compound, symmetry, method, ε_inf, optical index n, birefringence Δn, optical reflectivity at photon energies below E_g, optical polarizability [Å³ per formula unit]
Ca8N4Se, "F-43m, No. 216", HSE, 7.17, 2.68, 0.000, 0.208, 48.1